Computed values

CaAg3Zn2 (P6/mmm) / DFT-LDA / electronic DOS in a window of about ±0.2 eV centered on the Fermi energy: 0.336 states/eV per atom
Al2At3 (I41/amd), lattice parameters set to Tl2At3 values / vdW-DF-cx (remark: doubtful: the k-mesh, or the interpolation on it, may be too coarse) / electronic DOS in a window of about ±0.2 eV centered on the Fermi energy: 0.258 states/eV per atom